Simulation summary

Crystal  Space group  Case  Method  Remark  Result
(111)-oriented Si slab with one Si-H bond per top atom, to which 5.2 HCl per nm² is then added  -  recoil ejection of SiCl3 from the surface, COM kick to SiCl$_3$ along the outward normal, E$_{recoil}$ = 6.102 eV, 1 Si-Si bond to slab, group's Si at depth 1.72 Å from topmost atom, A$_{cell}$ = 1.15 nm², T = 0 K, one run  r²SCAN molecular dynamics  -  gain in potential energy (at 18.39 fs) 0.33 eV; gain in potential energy (at 35.99 fs) 0.85 eV; gain in potential energy (at 55.79 fs) 1.44 eV; gain in potential energy (at 77.79 fs) 2.02 eV; gain in potential energy (at 104.19 fs) 2.57 eV; gain in potential energy (at 137.19 fs) 3.39 eV
gaseous 4-MeOC6H4NH2  -  name: 4-methoxyaniline  B2GP-PLYP-D3(BJ)//ωB97X-D3(BJ)  not checked against measurements; the ion is at best metastable  adiabatic electron affinity (the anion is in loosely held pieces) -0.50 eV
amorphous InGaZnO$_4$ generated with a cooling rate of 270 K/ps  -  In atom (bonded to 5 O at 2.07 to 2.34 Å), quenched structure 8, no defects  r2SCAN  such values missed their lab check, which had only other elements; a learned potential made the glass  quadrupole coupling C_Q of ¹¹⁵In 212 MHz; field-gradient asymmetry η 0.86
gas-phase reaction SiH3CH3 → SiHCH3 + H2  -  -  r²SCAN-D4//PBE0-D3(BJ)  not checked against measurements  reaction enthalpy at 298 K 250.7 kJ/mol
an isolated pair of neutral Ti and I atoms  -  lowest electronic state found, relative to the separate atoms  scalar-relativistic Hartree-Fock  not checked against measurements  interaction energy (0.25 Å apart) 11763.0 eV; interaction energy (0.3 Å apart) 7571.1 eV; interaction energy (0.35 Å apart) 5117.7 eV; interaction energy (0.4 Å apart) 3602.9 eV; interaction energy (0.45 Å apart) 2625.0 eV; interaction energy (0.5 Å apart) 1948.8 eV
ScSi  Cmcm  (111) surface, outer planes as cut: Sc/Sc/Si/Si at depths of 0.0/0.6/0.7/2.5 Å, axes: 4.0 × 9.9 × 3.7 Å  rev-vdW-DF2  not checked against measurements  work function 3.21 eV
gas-phase dissociative ionization e⁻ + SiCl3(NMe2) → SiCl3 + NMe2⁺ + 2 e⁻  -  -  PBE0-D3(BJ)//ωB97X-D3(BJ)  not checked against measurements; a ground state's spin is unsure; the ion is taken intact, though it has a lower isomer  thermochemical threshold energy at 0 K 12.63 eV
one adsorbed Ag atom on an Ru(0001) substrate  -  without surface reaction  PBEsol  the same calculation in r2SCAN+rVV10 missed its lab check  binding energy against the free atom (positive if bound) 2.95 eV
O–Sn pair (neutral atoms, isolated)  -  lowest-energy electronic solution found, classical scattering integral over the repulsive part of the pair potential, Sn impact on O at rest, energy as E$_{lab}$  scalar-relativistic r²SCAN  not checked against measurements  nuclear stopping cross section (at 842 eV) 541 eV Å²; nuclear stopping cross section (at 2526 eV) 951 eV Å²; nuclear stopping cross section (at 8420 eV) 1570 eV Å²; nuclear stopping cross section (at 25260 eV) 2140 eV Å²
Ca-substituted m-phase ZrO$_2$ (P21/c) with a Ca cation fraction of 3.12% and a compensating O-vacancy fraction of 1.56%  -  in-plane lattice fixed to the polar phase's (001) plane at -2% biaxial strain, most stable orientation of this phase, one Zr$_{31}$CaO$_{63}$ special quasirandom structure  HSE06 on r²SCAN+rVV10 geometries  not checked against measurements  highest filled level relative to the polar Pca21 film's (aligned at the anions) -0.12 eV; lowest empty level relative to the polar Pca21 film's (aligned at the anions) 0.08 eV
Si dangling bond with two C back-bonds and one N back-bond near the nitridated SiO$_2$/4H-SiC(11$\bar{2}$0) interface  -  0.6 Å into the 4H-SiC from interface 2, total charge 0, reaction: Si• + H2 → Si-H + H  r²SCAN+rVV10  one path at one site in one model; a doubtful saddle; no saddle lies above both ends; the same calculation in HSE06 missed its lab check  energy of the transition state relative to the neutral dangling bond alone and H2 in the gas 0.74 eV
monoclinic hafnium dioxide  No. 14  Cu replacing Hf, charge 0, spin 1/2, about C1 symmetry, nucleus: Hf with 7 O at 2.04 to 2.25 Å, 3.49 Å from the atom with the most spin  r²SCAN on HSE06 geometries  a lower, rearranged state exists  net spin on the atom (in its Voronoi cell) -0.001 electrons
bare W(110)  -  reaction HfCl4 → HfCl3* + Cl* at a full inhibitor layer of butanal (bound by butanal → C4H7O* + ½ H2; 4.0 per nm²), less one molecule per cell,, 1.48 nm² cell  rev-vdW-DF2//r²SCAN+rVV10  not checked against measurements  transition-state energy (relative to the separated reactants) -1.92 eV; activation barrier (from the adsorbed state) 0.05 eV; shift of the transition-state energy by the inhibitor (inhibited less uninhibited surface, each at its best site) 0.70 eV; reaction energy (from the separated reactants to the adsorbed products) -2.27 eV
the gas-phase dissociative ionization e⁻ + BHFCl → BFCl⁺ + H + 2 e⁻  -  -  ωB97M-V//ωB97X-D3(BJ)  not checked against measurements  thermochemical threshold energy at 0 K 12.30 eV
the gas-phase dissociative ionization e⁻ + SiH2I → SiH2 + I⁺ + 2 e⁻  -  -  CCSD(T)//ωB97X-D3(BJ)  not checked against measurements  thermochemical threshold energy at 0 K 12.44 eV
gaseous MoO2H2⁻  -  doublet, anion of: dihydridodioxomolybdenum  ωB97X-D3(BJ)  -  zero-point energy 0.497 eV; lowest harmonic wavenumber 309 cm-1; highest harmonic wavenumber 1828 cm-1